First-principles data

LDA predicts that a neutral O vacancy (site 3 of 3) in SrPdPO5 (space group C2/c) (32-atom cell) has a density of electronic states g(E) within roughly 0.4 eV on either side of the Fermi level of 0.315 states/eV per atom. LDA predicts that neutral V_Sn (site 1 of 6) in monoclinic Sn₃Si₂ (tin silicide) (space group Cm) (30-atom cell) has a density of electronic states g(E) within roughly 0.4 eV on either side of the Fermi level of 0.228 states/eV per atom. r²SCAN gives Zn_Ga in tetragonal Fe-Co-Ga compound Fe₄CoGa (space group P4/mmm) (1 in 4) a density of electronic states g(E) within roughly 0.4 eV on either side of the Fermi level of 0.600 states/eV per atom, a spin polarisation in the vicinity of the Fermi level of -50.50 % and a maximum atom-resolved spin moment of 2.912 Bohr magnetons. GGA-PBEsol gives Mg substituting for Ti (next to 4 Al and 8 Co) in Ti2NbCo6Al3 (space group Pmm2) (1 in 8) a density of electronic states g(E) within roughly 0.4 eV on either side of the Fermi level of 0.695 states/eV per atom. GGA-PBEsol predicts that Ir substituting for Al in Al (space group I4/mmm) (1.56% Ir) has a density of electronic states g(E) within roughly 0.4 eV on either side of the Fermi level of 0.381 states/eV per atom. optB88-vdW predicts that tetragonal Sr-Mg-Au compound SrMgAu₅ (space group I-4m2) has a density of electronic states g(E) within roughly 0.4 eV on either side of the Fermi level of 0.333 states/eV per atom. GGA-PBEsol gives cubic La-Cr-Ga compound La₂CrGa₆ (space group Fm-3m) (remark: not the ground state) a density of electronic states g(E) within roughly 0.4 eV on either side of the Fermi level of 0.498 states/eV per atom, a spin polarisation in the vicinity of the Fermi level of 21.90 % and a maximum atom-resolved spin moment of 1.909 Bohr magnetons. r²SCAN gives monoclinic Ir-Au-Zn compound Ir₂AuZn₃ (space group P2/m) a density of electronic states g(E) within roughly 0.4 eV on either side of the Fermi level of 0.205 states/eV per atom, an arithmetic mean of the Voigt and Reuss shear moduli of 78.27 GPa, a polycrystalline Young's modulus (Hill) of 207.5 GPa, a Voigt-Reuss-Hill Poisson ratio ν_VRH of 0.326, an aggregate compressional wave velocity V_P of 4.449 km/s and a v_t (polycrystal) of 2.263 km/s. r²SCAN+D3(BJ) predicts that P_O in cubic BaW₄O₁₂ (barium tungsten oxide) (space group Im-3m) (1 in 24) has a density of electronic states g(E) within roughly 0.4 eV on either side of the Fermi level of 0.179 states/eV per atom. r²SCAN predicts that Ge substituting for Cu (site 1 of 2) in Cu3Al (space group Pmmn) (1 in 24) has a density of electronic states g(E) within roughly 0.4 eV on either side of the Fermi level of 0.275 states/eV per atom. GGA-PBEsol predicts that neutral W_Mg in tetragonal Mg-W-Pd compound Mg₂WPd₉ (space group P4/mmm) (48-atom cell) has a density of electronic states g(E) within roughly 0.4 eV on either side of the Fermi level of 0.536 states/eV per atom. rVV10 predicts that monoclinic Sn₂V₂S₃Se₅ (space group Cm) has a density of electronic states g(E) within roughly 0.4 eV on either side of the Fermi level of 0.555 states/eV per atom, a spin polarisation in the vicinity of the Fermi level of 5.23 % and a maximum atom-resolved spin moment of 0.367 Bohr magnetons.